DFT results

* sillimanite (Al2SiO5), P_Si: r2SCAN with HSE06 band edges unpaired electron count at charge +1 0.00, unpaired electron count at charge 0 1, unpaired electron count at charge -1 0.00
* Rb2CdCl4 [I4/mmm, No. 139], Cl_i: r2SCAN+rVV10 with HSE06 band edges ZPL energy for electron capture by the 0 charge state 3.09 eV, E_rel (e⁻ capture at q = 0) 1.83 eV, avg. phonon energy (e⁻ capture at q = 0) 28 meV, lower bound on the electron–phonon coupling strength (Huang–Rhys S) for electron capture at defect charge 0 65.5, classical barrier for nonradiative electron capture in the 0 charge state 0.22 eV, photoluminescence peak energy for radiative recombination of a conduction-band electron with the defect in charge state 0 1.26 eV